Calculated properties

the gas-phase reaction SbMe3 + H2O → SbMe2(OH) + CH4 / ωB97M(2)//PBE0-D3(BJ) (remark: not checked against measurements) / enthalpy of reaction at 298 K: -44.9 kJ mol⁻¹
addition reaction WOCl₄ + H₂ → WH(OH)Cl₄ in the gas phase / r2SCAN-D4//ωB97X-D3(BJ) (remark: not checked against measurements) / ΔH_rxn at 298 K: 87.5 kJ mol⁻¹
gas-phase reaction CH3CH(CH3)NCHCHNH → CH3CHCH2 + NHCHCHNH / RPBE//PBE0-D3(BJ) (remark: not checked against measurements) / enthalpy of reaction at 298 K: 63.9 kJ mol⁻¹
gas-phase reaction Hf(NHiPr)(NMe2)3 → Hf(NH2)(NMe2)3 + propene / ωB97M(2)//PBE0-D3(BJ) (remark: not checked against measurements) / enthalpy of reaction at 298 K: 73.2 kJ mol⁻¹
gas-phase reaction MoOF4 + SiH(OSiH3)3 → MoH(O)F3 + SiF(OSiH3)3, second reactant: a molecular model of a hydride; surface modeled: silica / CCSD(T)//ωB97X-D3(BJ) (remark: not checked against measurements) / ΔH_rxn at 298 K: -51.4 kJ mol⁻¹
gas-phase reaction SiF2(CH3)2 → SiF2CH3 + CH3 / PBE0-D3(BJ) / enthalpy of reaction at 298 K: 396.1 kJ mol⁻¹ / ΔrS(298 K, 1 bar): 169 J/(mol K)
gas-phase ligand exchange via proton transfer WCl₅ + CH₃CH(CH₃)OH → W(CH₃CH(CH₃)O)Cl₄ + HCl / PBE0-D3(BJ)//ωB97X-D3(BJ) (remark: the same calculation in ωB97M-V missed its lab check on transition metals' reaction enthalpies; strong spin-orbit coupling is left out) / ΔH_rxn at 298 K: -50.0 kJ mol⁻¹
ligand redistribution TaI₅(g) + AlH₃(g) → TaHI₄(g) + AlH₂I(g) / CCSD(T)//ωB97X-D3(BJ) (remark: not checked against measurements) / ΔH_rxn at 298 K: -50.1 kJ mol⁻¹